First-principles data

bare Cu(111) vs. amorphous Si3N4, NH2 and NH densities 4.3 and 4.3 nm⁻², initial uptake of Si(NCO)4 with no inhibitor, gas-phase precursor at a pressure of 10 Pa; transition-state theory on rev-vdW-DF2//r²SCAN+rVV10 (no better than guessing on published processes) (remark: this method missed its lab check on sticking probabilities; first steps on ideal surfaces, not a film's selectivity; one patch of a glass that a learned potential made; the limits are for a further step that takes 1 s or no time; the slab has a lower form; this approach missed its lab check on selectivity; uptake on Cu(111) may be too high); lower limit of log10 of the uptake-rate ratio Cu(111)/Si3N4 at 250 °C -9.2; lower limit of log10 of the uptake-rate ratio Cu(111)/Si3N4 at 350 °C -9.3; upper estimate of log10 of the uptake rate on Cu(111) relative to Si3N4 at 250 °C -6.9; upper estimate of log10 of the uptake rate on Cu(111) relative to Si3N4 at 350 °C -5.4